Computed values

Compound & Symmetry & System & Theory & Remark & Result \\
\hline
Ru2PtGa3 & P4/mmm & - & r2SCAN+rVV10+SOC & - & cell volume per atom 13.7 Å^3/atom \\
ferroelectric LiTaO3 & - & Re incorporated on the Li sublattice (ReLi), 1 out of 8 & SevenNet-l3i5+D3(BJ) (machine-learned potential) & - & ΔE_sub 6.46 eV \\
Ti3Ta4NbC4 & P3m1 & W substituting for Nb, 1 in 4 & r2SCAN & - & ΔE_sub 0.57 eV \\
Zr4NS & - & slab cut parallel to the (110) plane, thickness ≈ 8 Å, indexed as {100} in the underlying tetragonal cell & r2SCAN & - & computed band-gap energy 0.00 eV \\
Na2TcI6 & R-3 & sheet, 2 layers & r2SCAN+rVV10 & - & average nearest-neighbor distance 2.796 Å; thickness t measured between outermost atomic centres 9.348 Å; average interlayer spacing 6.175 Å \\
Al3PAs2 & Cmc21 & - & HSE12 & - & computed min. direct gap 3.014 eV; hole effective mass (harmonic mean over directions) 0.362 m_0 \\
cubic Nb-W-Mo compound NbW2Mo & Fm-3m, #225 & - & r2SCAN+SOC & - & computed band-gap energy 0.00 eV \\
orthorhombic Y-Ti-Cu-Pd compound YTiCu2Pd4 & Pmm2, #25 & - & LDA & - & electronic DOS in a window of about ±0.4 eV centered on the Fermi energy 0.570 states/eV per atom \\
rhombohedral barium lanthanum ruthenium oxide BaLa2RuO6 & R-3, #148 & - & HISS & doubtful & computed largest energy gap near the Fermi level 3.235 eV \\
hexagonal Ca-Mg-Au compound Ca3Mg2Au3 & P6_3/mcm, #193 & neutral Au-on-Mg antisite defect (AuMg), 32-atom supercell, referenced to the pure elements & r2SCAN-L & doubtful: it includes the strain energy of another functional's geometry & ΔE_f -0.35 eV \\
orthorhombic ordered SnSe1.5Te0.5 & Pmn2_1, #31 & - & r2SCAN+D3(BJ) & - & formation energy per atom -0.35 eV atom⁻¹ \\
CaIrO3-type MgGeO3(110) slab & - & slab thickness = 8.1 Å & LDA & - & ionization potential (IP) 6.15 eV \\
monoclinic scandium gallium aluminum nitride Sc2Ga2AlN5 & C2/m, #12 & neutral Al-on-Sc antisite defect (AlSc), periodic cell with 30 atoms & HISS+SOC & - & computed largest energy gap near the Fermi level 3.770 eV; computed highest occupied to lowest unoccupied eigenvalue gap 3.770 eV \\
cubic rubidium magnesium cadmium fluoride Rb2MgCdF6(110) slab & Fm-3m, #225 & slab thickness = 6.0 Å & HSE12s & doubtful: it includes the strain energy of another functional's geometry & surface energy 0.78 J/m² \\
triclinic Pt4Sn3GeSe4 & P1, #1 & - & rMS-RPBEl & doubtful: it includes the strain energy of another functional's geometry & enthalpy of mixing ΔH_mix from the Pca21 end members PtSnSe and PtGeSe 16.37 meV per atom \\
C15 TaCo2 & Fd-3m, #227 & - & PBEsol & - & electronic DOS in a window of about ±0.4 eV centered on the Fermi energy 1.396 states/eV per atom; spin polarization near E_F -10.28 %; maximum local spin moment 0.300 μB \\
hexagonal Mo2CSi(11-20) slab & P-6m2, #187 & slab thickness = 8.9 Å & MS-B86bl & - & computed band-gap energy 0.00 eV \\
orthorhombic palladium selenide PdSe2 & Pbca, #61 & Be incorporated on the Pd sublattice (BePd), 1 out of 8 & HSE06 & - & computed highest occupied to lowest unoccupied eigenvalue gap 0.000 eV \\
W2SnS5Te & Cm & sheet, 2 layers & r2SCAN+rVV10 & - & average nearest-neighbor distance 2.467 Å; thickness t measured between outermost atomic centres 9.857 Å; average interlayer spacing 6.338 Å \\
MgCd2Y3Au2Ag & Amm2 & - & r2SCAN & - & formation energy per atom -0.65 eV atom⁻¹ \\
trigonal ordered Ta1.75Nb0.25N & P3m1, #156 & neutral Ta vacancy (VTa) (site 5 of 7), 48-atom supercell, referenced to the pure elements & HSE06 & doubtful: it includes the strain energy of another functional's geometry & ΔE_f 2.59 eV \\
monoclinic titanium palladium antimonide Ti10PdSb5 & C2, #5 & - & BEEF-vdW & - & electronic DOS in a window of about ±0.4 eV centered on the Fermi energy 1.020 states/eV per atom \\
tetragonal cesium gold bromide Cs5AuBr4(100) slab & I4/mmm, #139 & slab thickness = 10.2 Å & HSE06 & - & conduction band minimum below the vacuum level 1.38 eV \\
tetragonal indium tin telluride In4SnTe5(110) slab & I4/mmm, #139 & slab thickness = 12.4 Å & r2SCAN & - & average nearest-neighbor distance 3.039 Å; distance between the top and bottom atomic planes of the slab 9.861 Å; shortest nearest-neighbor distance 2.977 Å \\
cubic titanium niobium nitride Ti3NbN4 & Pm-3m, #221 & - & r2SCAN & - & electronic DOS in a window of about ±0.4 eV centered on the Fermi energy 0.438 states/eV per atom \\
tetragonal hafnium niobium titanium carbide HfNbTi3C5 & I4mm, #107 & - & r2SCAN & - & cell volume per atom 10.9 Å^3/atom \\
Ti3MoGa2 & P4/mmm & (110) surface, 4.5 Å film & HSEsol & - & electronic DOS in a window of about ±0.2 eV centered on the Fermi energy 0.844 states/eV per atom \\
orthorhombic Ce-Cu-Pt-In compound Ce4Cu3PtIn2 & Amm2, #38 & - & r2SCAN & doubtful: the average over energy may be far from the value at the Fermi level itself, and can even change the other way & electronic DOS in a window of about ±0.4 eV centered on the Fermi energy 3.418 states/eV per atom \\
rhombohedral Ti-W-Co compound Ti2WCo9 & R3m, #160 & neutral Ti-on-Co antisite defect (TiCo) (site 1 of 3), 36-atom supercell, referenced to the pure elements & r2SCAN & - & ΔE_f 0.20 eV \\
Si4CGe3 & Pmm2 & Pb substituting for Si (site 8 of 8), 12.5% Pb & r2SCAN & - & lattice parameter a 3.737 Å; unit-cell edge length b 3.828 Å; cell length c 21.79 Å; avg. dopant–NN distance (2 neighbors) 2.354 Å; change in average atomic volume 6.184 % \\
monoclinic Y6Ga6Se2S & C2/m, #12 & - & PET-MAD-S 1.6 (machine-learned potential) & - & isotropic shear modulus μ (Hill approximation) 46.26 GPa; E_VRH 114.6 GPa; Γ-point frequency of the computational cell's topmost phonon branch 272.2 cm⁻¹; enthalpy of mixing ΔH_mix from the R-3m end members Y2Ga2Se and Y2Ga2S 3.347 meV per atom; ν_VRH 0.239; v_L (polycrystal) 4.841 km s⁻¹ \\
hexagonal RbAlPH(11-20) slab & P6_3mc, #186 & slab thickness = 4.0 Å & HSE03 & - & ionization potential (IP) 4.03 eV \\